| crystal | space group | case | functional | result | experimental value |
|---|---|---|---|---|---|
| α-zinc pyrovanadate | #15 | - | r2SCAN, of the electrons alone, at long wavelengths | index of refraction (n) 2.037; birefringence Δn 0.058 | - |
| 3R-silver chromium dioxide | - | - | r2SCAN+U+rVV10 | heat of formation -1.6 eV/atom | - |
| thorium nitride bromide | #129 | - | r2SCAN+rVV10 | heat of formation -2.3 eV/atom | - |
| BaZr(AsO4)2 | C2/m | - | r2SCAN+rVV10 | magnetization M 0.0 μ_B/atom | - |
| Bi₃HfRb₃ | #8 | - | PBE | magnetization M 0.0 μ_B/atom | - |
| Y3C3SCl | C2/m | wavelength: 633, thickness: 10 | r2SCAN+rVV10, for the best-conducting or the mean polarisation | lowest plasmon energy ħω_p (highest-conductivity or averaged polarization) 3.12 eV | - |
| CaOs2Si2 | I4/mmm | - | PBEsol with the coupling to phonons | Sommerfeld constant γ 6.95 mJ/(mol K²) | - |
| Gd2MgFeO6 | R-3 | - | r2SCAN+U | magnetization M 1.6 μ_B/atom | - |
| nepheline (AlNaO₄Si) | - | - | r2SCAN+rVV10 | mass density 2.78 g/cm^3; decomposition energy ΔE_d (compound minus competing phases) 30 meV per atom; cohesive energy of the solid 5.98 eV/atom | density 2.619 g/cm³ (nepheline, hexagonal) |
| RbOH·H₂O | #8 | - | r2SCAN, of the electrons alone, at long wavelengths | index of refraction (n) 1.518; birefringence Δn 0.069 | - |
| Cs2HgO | R3m | - | HSE06 | calculated E_g^dir 0.63 eV | - |
| PbP | Fm-3m | - | r2SCAN | cell volume per atom 24 Å³/atom | - |